Task: estimate the r²SCAN+rVV10 result for the etch step *Si + *NH2 + HBr(g) → *Si-Br + NH3(g) (HBr turning NH2 into NH3; once the site has reacted with 2 HBr) on bare β-Si3N4(0001) (1.50 nm² cell) (remark: a ligand bridges two atoms, which the equation doesn't show; the surface is metastable, as it has a lower form).
Answer: new Si-Br bond length in the product 2.19 Å